Simulation summary

| Crystal | Symmetry | System | Theory | Calculated band gap [eV] |
|---|---|---|---|---|
| AlB3N4 | #44 | 4 GPa | PBE+D3(BJ) | 1.81 |
| BaSrO2 | R-3m | -3.6% biaxial strain in the (11-20) plane | HSE06@PBE | 3.82 |
| magnesium zinc telluride (Mg3Zn5Te8) | #6 | - | PW91 | 1.49 |
| Ir-Co compound IrCo | #166 | biaxially strained by -2.4% in the (0001) plane, cell otherwise fixed | WC | 0.00 |